Calculated properties

According to PBE0-D3(BJ)//ωB97X-D3(BJ), gaseous Te(NH2)2 (name: diamidotellurium) (remark: not checked against measurements) has a VIE of 8.25 eV, an adiabatic ionization energy (AIE) of 7.66 eV, an adiabatic electron affinity of 0.26 eV and a vertical detachment energy (VDE) of the anion of 1.54 eV.
According to LAK ΔSCF on r2SCAN geometries, an O atom (of a hydroxyl; neighbours Ga at 1.90 Å (which has 4 O), In at 2.61 Å (6 O); H at 0.984 Å; 0.98 Å from the defect) at interstitial H (charge +1; as a hydroxyl; nearest metals Ga at 2.4 Å, In at 2.6 Å, In at 2.7 Å, In at 2.8 Å and In at 3.1 Å) in amorphous multicomponent oxide with In, Ga and Zn cations in a mole ratio of 2:1:3 (remark: a learned potential made the glass; without the cell's charged background, about 0.2 eV higher per unit of positive charge) has an O 1s core-level shift (CLS) from the mean O binding energy in the pristine film of 1.59 eV.